Computed values

Within r2SCAN meta-GGA, Ni substituting for Ga in Ga2Se2Te (I41md) (1 in 16) is found to have a substitution energy of 2.0 eV.

Within HSE06 hybrid DFT, the (001) surface of Ti3Ga (Pmmn) (10.2 Å film) is found to have a density of states within about 0.2 eV of the Fermi level of 0.604 states/eV per atom.

Within r2SCAN meta-GGA, the (11-20) surface of TiNb2Ru3 (P-3m1) (6.6 Å film) is found to have a mean distance to the nearest neighbour of 2.632 Å, a distance between the film's outermost nuclei of 4.591 Å and a shortest distance between two atoms of 2.558 Å.

Within PBEsol+DMFT, Mn₃Cu₄Ge₂ (P6̄2m) is found to have a largest lasting moment of a d shell in the paramagnet of 3.201 μB and a largest instantaneous moment of a d shell of 3.417 μB.